crystal	space group	system	functional	remark	calculated bandgap energy [eV]	experimental value
V2MoTe6	C2/m	+1.5% uniaxial strain along [100], other dimensions held	optB86b-vdW	-	0.0	-
C₁₈H₁₀O₄	P-1	-	HSE06+D3(BJ)	doubtful: the cell isn't fully relaxed	2.2	-
NiAs-type BaO	-	biaxially strained by -2.4% in the (11-20) plane	r2SCAN+rVV10	-	2.8	unstrained BaO (rocksalt, Fm-3m): band gap = 4.0 eV
ψ-Au₃In₂	-	(10-10)-plane biaxial strain: +1.6%, cell clamped out of plane	HSE06	-	0.0	-
HfFe₄Al₈	I4/mmm	pressure: 10 GPa	PBEsol+DMFT	-	0.0	-
BaSrTi₂Sn₄O₁₂	I4mm	-	MVS	-	1.2	-
CoTeBr	P3m1	on the lattice of RhTeBr	DD-RSH-CAM	-	1.7	-
HfGe₃O₈	Cc	-	HSE06	-	4.5	-
WGaBr₆	F-43m	keeping the WGaCl₆ lattice	HSE06	-	0.0	-
Au₂CuAlTe₄	Aem2	pressure: 1 GPa	HSE06	-	0.0	-
NbSe₂Cl₂	-	2D form	PBEsol+DMFT	-	1.4	-
In₄BiS₃	I4/mmm	-	HISS	-	0.0	-
Hf2O	P42/mnm	-	HSE06	-	0.0	-
UIrGa₅	P4/mmm	uniaxially strained by +0.5% along [100]	HSE06	-	0.0	-
cubic Laves phase PuPt₂	-	-	HISS	-	0.0	band gap = 0 eV (MgCu2 type, metallic, no gap)
CaPdSi₃	Cmmm	-	HSE06	-	0.0	-
Mg₂ZrGeN₄	P2/m	keeping the Mg₂ZrSnN₄ lattice	rVV10	doubtful: the gap is so narrow that the bands may be crossed or inverted	0.1	-
Sr₂Ir	C2/m	-	r2SCAN-L	-	0.0	-
BaAg₂ZnSi	Imm2	-	HSE06	-	0.0	-
KScBi₂O₆	R3	R3 site ordering, fraction of unlike pairs = 25%	PBEsol	-	1.5	-
Zr2N2O	C2/m	+3% biaxial strain in the (100) plane, other dimensions held	HSE06	-	2.8	-
Ge₄SnSTe₄	R-3m	pressure: 0.5 GPa	HSE06	-	0.2	-
Sc₄ZrN₅	I4/m	(100)-plane biaxial strain: +1%, cell clamped out of plane	PBEsol	-	0.0	-
Sc₄PSe₃	I4/mmm	-	r2SCAN	-	0.0	-